Simulation summary

wurtzite gallium nitride [P6_3mc], Au-on-Ga substitution, charge 0, spin 1, about Cs symmetry, nucleus: Ga with 4 N at 1.93 to 1.95 Å, 3.32 Å from the atom with the most spin, mean of 2 alike by r2SCAN on HSE06 geometries (remark: the ground state is unsure; the sign means little, as η is near 1) → ⁶⁹Ga quadrupole coupling constant 5.44 MHz